{"compound": "ScMgMo", "space_group": "No. 129", "method": "DFT-LDA", "heat of formation [eV/atom]": -0.06}